Simulation summary

Task: estimate the DFT-r2SCAN result for monoclinic Li4CaPbP2H2 [C2/m, no. 12] (superlattice with 2/2 periodicity).
Answer: mean distance from Pb to its 17 nearest neighbours 3.203 Å and mean distance from Ca to its 17 nearest neighbours 3.082 Å